Computed values

r2SCAN+rVV10 predicts that tetragonal AgCuHgSnTe$_4$ (I$\bar{4}$) has a formation enthalpy of -0.15 eV atom⁻¹.
QSGW with the vertex predicts that tetragonal Zn$_4$BeS$_5$ (I$\bar{4}$m2) has a bandgap E$_g$ (QSGW + vertex) of 4.36 eV and a lowest direct QP bandgap (QSGW incl. vertex correction) of 4.36 eV.
r2SCAN meta-GGA predicts that DyGaO3 (Pnma) has an optical dielectric constant calculated with r2SCAN of 4.21.
HSE06 fit to orders gives monoclinic MnCrF$_5$ (C2/c) (transition: Curie) a Curie–Weiss temperature Θ$_{CW}$ from a spin-model fit to HSE06 energies of magnetic orders of 8 K. In experiments on MnCrF5 (phase not stated), the Curie-Weiss temperature is -16 K (magnetic susceptibility).